Calculated properties

When a neutral Te atom on Si's site in clean Si(001)-2×1 at an in-plane strain of +1.5% (surface supercell of 2.44 nm²) is calculated with HSE06-D3(BJ)//r²SCAN+rVV10 (remark: r2SCAN+rVV10 missed its lab check; its electronic state is in doubt; may include the trapping of the dopant's carrier), the segregation energy to the 2nd atomic layer from the 9th (negative = energetically favored) is -1.40 eV, the segregation energy from the ninth to the third atomic layer (between the dimer rows), negative if favourable is -0.81 eV, the E$_{seg}$(9→3), site below a dimer row, negative = favourable is -0.77 eV, the fourth-layer segregation energy between the dimer rows, referenced to the ninth layer, negative if favourable is -0.74 eV and the E$_{seg}$, 9th → 6th layer (negative if favorable) is -0.44 eV. We ran rev-vdW-DF2//r²SCAN+rVV10 on a neutral Bi atom on Si's site in Si(001)-(2×1):H at an in-plane strain of −1.5% (surface supercell of 2.29 nm²) (remark: r2SCAN+rVV10 missed its lab check) and found that its segregation energy to the 2nd atomic layer from the 9th (negative = energetically favored) is -0.23 eV, its segregation energy from the ninth to the third atomic layer (between the dimer rows), negative if favourable is -0.13 eV, its E$_{seg}$(9→3), site below a dimer row, negative = favourable is 0.06 eV, its fourth-layer segregation energy between the dimer rows, referenced to the ninth layer, negative if favourable is -0.15 eV, its segregation energy from layer 9 to layer 4 (beneath a dimer row), negative if favorable is 0.18 eV and its E$_{seg}$, 9th → 6th layer (negative if favorable) is 0.00 eV.